DFT results

[LAK on r2SCAN geometries] amorphous indium zinc oxide with an atomic In:Zn ratio of 1:5, Zn atom (neighbours O at 1.93, 1.94, 1.97 and 2.09 Å; nearest metal Zn at 2.97 Å; 2.36 Å from the defect) at interstitial H (charge +1; as a hydroxyl; nearest metals Zn at 2.4 Å, Zn at 2.6 Å, Zn at 2.6 Å, Zn at 2.8 Å and Zn at 2.9 Å) (remark: such values missed their lab check; a learned potential made the glass; includes a lasting rearrangement of the glass): C_Q(⁶⁷Zn) = 20.3 MHz, asymmetry parameter of the nuclear quadrupole interaction = 0.22